{"formula": "GaInAs2", "sg": "P3m1", "case": "lead incorporated on the gallium sublattice (Pb_{Ga}), substituted fraction x = 1/9", "xc": "DFT (PBEsol)", "a-axis lattice constant [Å]": 4.186, "cell length c [Å]": 6.860, "avg. dopant–NN distance (4 neighbors) [Å]": 2.767, "change in cell volume per atom [%]": 2.300}
{"formula": "CdPbPF", "sg": "P4/nmm", "case": "neutral lead vacancy (V_{Pb}), 32-atom cell, μi = μi(pure element)", "xc": "r²SCAN+rVV10", "E_f [eV]": 1.99}
{"formula": "Mn2CsP2", "sg": "I4/mmm", "case": "neutral manganese vacancy (V_{Mn}), 25-atom cell, μi = μi(pure element)", "xc": "r2SCAN meta-GGA", "remark": "doubtful: it includes the strain energy of another functional's geometry", "E_f [eV]": 1.36}
{"formula": "In2AuCo", "sg": "Cmmm", "xc": "DFT (PBE)", "DOS within ~0.4 eV of EF [states/eV per atom]": 0.672, "spin polarization near EF [%]": -41.26}
{"formula": "ZnHg2S2Se", "sg": "P3m1", "case": "(11-20) surface, 8.3 Å film", "xc": "DFT (PBE)", "average nearest-neighbor distance [Å]": 2.449, "distance between the top and bottom atomic planes of the slab [Å]": 7.201, "shortest interatomic distance [Å]": 2.291}
{"formula": "LiRbS", "sg": "P4/nmm", "case": "antimony incorporated on the sulfur sublattice (Sb_{S}), substituted fraction x = 1/8", "xc": "PET-OMat-S (machine-learned potential)", "substitutional energy [eV]": 3.24}
{"formula": "GaIn3TeSe3", "sg": "Cm", "case": "sheet, number of layers: 1", "xc": "PBE+D3", "remark": "doubtful: it includes the strain energy of another functional's geometry", "formation energy from the elements [eV atom⁻¹]": -0.43}
{"formula": "rock-salt aluminum nitride", "xc": "DFT (PBE)", "calculated band gap [eV]": 4.57, "experiment": "AlN (phase not stated): band gap = 6.2 eV (298 K, second group's measurement, ±0.1 eV, optical absorption)"}